Calculated properties

[B3LYP-D4/C-PCM with 12 explicit outer waters] [Cu(CH3O3S)(H2O)5]+ in water, octahedral, doublet, ligand bound by 1 sulfuryl O; ligand, in any protonation state: methanesulfonate: mean bond length from Cu to the ligand's sulfuryl O = 2.049 Å, mean bond length from Cu to water = 2.171 Å, number of hydrogen bonds donated to the outer waters = 9, number of hydrogen bonds accepted from the outer waters = 5